Computed values

formula, space group, system, method, electron effective mass [electron masses]
Li₂TaNbO₆, No. 148, +2% biaxial strain in the (0001) plane, mBJ, 0.78
WTe₂, -, "two-dimensional crystal, +1.5% biaxial strain in its plane", DFT (LDA), 0.29